DFT results

ordered MgGa1.5Al0.5O4 in R3m, rhombohedral, -2.25% (0001) biaxial strain, out-of-plane dimension fixed by DD-r2SCANH => computed E_gap 7.02 eV
Na4Cs4PoTe3 in I4mm, tetragonal by B1WC => computed E_gap 2.66 eV
Pt3TiZr2GeSi2 in Imm2, orthorhombic by PBEsol => computed E_gap 1.19 eV
Ag2YbSi2 in Fmmm, orthorhombic by HSE06 => computed E_gap 0.00 eV
AlInO3 in R-3, rhombohedral by DD-RSH-CAM => computed E_gap 5.82 eV
AlIn6GaN8 in P3m1 by MGGAC => computed E_gap 0.60 eV
LiNaKAsS4 in I-4, tetragonal by r2SCAN+rVV10 => computed E_gap 2.34 eV
WTaHf2S4Se4 in C2/m, monoclinic by vdW-DF => computed E_gap 0.00 eV